Simulation summary

With PET-MAD-S 1.6 (machine-learned potential), we obtain for a 2D slab of Pt4Te3SSe4 (remark: doubtful: the cell and its end members may not have kept one structure) an enthalpy of mixing from the two-dimensional end members PtSSe and PtTeSe of the same structure type of -3.390 meV/atom.